Computed values

orthorhombic SrAg2SiSe4 (space group I222) by r2SCAN+rVV10 => calculated energy gap 0.5 eV
rhombohedral Ti7N8 (space group R-3m) by r2SCAN meta-GGA => formation energy per atom -1.7 eV per atom
cubic Cu3NbO4 (space group I23) by r2SCAN+U, with faces that a learned potential relaxed and DFT didn't => energy of formation of a 5 nm nanocrystal based on surface slabs optimised with an ML potential instead of DFT -1.477 eV per atom
tetragonal niobium-germanium (Nb3Ge) (space group P42/n), (130) surface by r2SCAN meta-GGA => work function Φ 3.9 eV
FeAl3 (space group P42/mnm), (001) surface, no spin by r2SCAN meta-GGA (remark: may be polar) => surface energy σ 2.1 J m-2
tetragonal Cu2TiF6 (space group P42/mnm) by HSE06 hybrid DFT => calculated energy gap 1.5 eV
orthorhombic Ge3SiO8 (space group Cmmm) by DD-r2SCANH with spin-orbit coupling => calculated energy gap 5.8 eV
trigonal BiCu2SbS4 (space group P3m1) by HSE06 hybrid DFT => calculated smallest direct band-gap energy Eg,dir 0.89 eV